Calculations on trigonal HfSn4Se10 (hafnium tin selenide) (space group P-3m1) (-0.5% (0001) biaxial strain) with LDA yield a directionally averaged hole effective mass (harmonic mean) of 0.263 m_e.
Calculations on tetragonal Rb3TcO4 (rubidium technetium oxide) (space group I-42m) with PBEsol (remark: doubtful) yield a directionally averaged hole effective mass (harmonic mean) of 4.981 m_e.
With r2SCAN, we obtain for monoclinic Ga4BAs3Sb2 (space group Cm) a directionally averaged hole effective mass (harmonic mean) of 0.109 m_e.
Calculations on trigonal SnSeO (space group P31) with LDA yield a directionally averaged hole effective mass (harmonic mean) of 1.263 m_e.
With r2SCAN, we obtain for rhombohedral Al5PSb4 (space group R3m) (+0.5% (0001) biaxial strain) a directionally averaged hole effective mass (harmonic mean) of 0.227 m_e, an energy relative to the unstrained structure of 0.560 meV/atom and a ⟨σ∥⟩ (tension positive) of 0.644 GPa.
With r²SCAN+D3(BJ), we obtain for trigonal Bi2Te3 (bismuth telluride) (space group P-3m1) a directionally averaged hole effective mass (harmonic mean) of 0.319 m_e. Experimentally, Bi2Te3 (R-3m) has a hole mass of 0.21 m_e (300 K).
With PBEsol, we obtain for rhombohedral Al7P4Sb3 (space group R3) (-2% (11-20) biaxial strain) a directionally averaged hole effective mass (harmonic mean) of 0.318 m_e, an energy relative to the unstrained structure of 8.418 meV/atom and a ⟨σ∥⟩ (tension positive) of -2.829 GPa.
Calculations on hexagonal KAlO2 (potassium aluminum oxide) (space group P63/mmc) with mBJ yield a directionally averaged hole effective mass (harmonic mean) of 2.721 m_e.
Calculations on triclinic AgAlClBr3 (space group P1) with MS2 (remark: doubtful) yield a directionally averaged hole effective mass (harmonic mean) of 2.754 m_e.
Calculations on tetragonal Pb2ZrO2Se2 (space group I4/mmm) (+1% strain applied along the [110] axis) with SOGGA yield a directionally averaged hole effective mass (harmonic mean) of 0.260 m_e, an energy relative to the unstrained structure of 1.210 meV/atom and a uniaxial stress (tension positive) of 2.073 GPa.
With mBJ, we obtain for tetragonal CsAgC2 (cesium silver carbide) (space group P42/mmc) (remark: doubtful) a directionally averaged hole effective mass (harmonic mean) of 1.354 m_e.
With r2SCAN, we obtain for rhombohedral Pb2SnTiO6 (lead tin titanium oxide) (space group R3m) a directionally averaged hole effective mass (harmonic mean) of 0.771 m_e and a total energy with respect to the Fm-3m structure of -10.06 meV/atom.
With PBEsol, we obtain for monoclinic In3Ga2AlP6 (indium gallium aluminum phosphide) (space group Pm) (P = 6 GPa) a directionally averaged hole effective mass (harmonic mean) of 0.350 m_e.
With LDA, we obtain for monoclinic C5FeS5 (space group C2/c) (P = 6 GPa) a directionally averaged hole effective mass (harmonic mean) of 1.054 m_e.
With WC, we obtain for KLi2LaBi2 (space group P-3m1) a directionally averaged hole effective mass (harmonic mean) of 0.448 m_e.
With PBEsol, we obtain for CaZrIrAl (space group F-43m) a directionally averaged hole effective mass (harmonic mean) of 0.550 m_e, a modulus of rigidity (Hill average) of 52.24 GPa, a VRH-averaged elastic modulus E of 137.9 GPa, a C11 of 190.2 GPa and a C12 of 96.96 GPa.